Computed values

LDA on r2SCAN+rVV10 geometries run on freestanding (001)-oriented film of θ-phase Al2O3 (C2/m, 2 cation layers thick), indexed with a = 11.8 Å, b = 2.9 Å, c = 5.6 Å, no adsorbates (remark: not checked against measurements) finished: energy of the crystal that it was cut from relative to the bulk α (corundum, R-3c) phase = 127.8 meV per cation